Calculated properties

Si(110) with a full layer of F, one on each top Si atom, etch step (*Si)SiF3 + Br(g) → *Si• + SiBrF3(g) (Br• breaking the last Si-Si back bond; once the site has reacted with 2 F2), periodic surface cell, 1.25 nm² in area | HSE06-D3(BJ)//r2SCAN+rVV10 with a CCSD(T) cluster correction (remark: this method missed its lab check on barriers; a lower path may exist; semilocal DFT tends to lower or remove radicals' barriers; without the halogen atom's spin-orbit coupling) | ΔE_TS (relative to the separated reactants): 0.67 eV